Simulation summary

1. the reaction SiHF3* → SiF3* + H* on Ru(0001): rev-vdW-DF2 (remark: not checked against measurements) reaction energy for separately adsorbed reactants and products -1.45 eV
2. Al-doped tetragonal (P42/nmc) ZrO$_2$ with Al on 6.25% of cation sites and compensating vacancies on 1.56% of O sites, coherent with the (001) plane of the polar phase at 0% biaxial strain, in its own most stable orientation, one SQS supercell (Zr$_{30}$Al$_2$O$_{63}$): r²SCAN+rVV10 density (ρ) 5.875 g/cc, effective frequency of the polar phonons 221 cm-1